| crystal | system | theory | ⁶⁹Ga quadrupolar coupling constant CQ [MHz] | site spin magnetisation (Voronoi-cell integration) [electrons] |
|---|---|---|---|---|
| gallium nitride | Mo incorporated on the Ga sublattice, charge +2, spin 1/2, about Cs symmetry, nucleus: Ga with 4 N at 1.93 to 2.03 Å, 3.26 Å from the atom with the most spin, mean of 2 alike | r²SCAN on HSE06 geometries | 25.2 | 0.011 |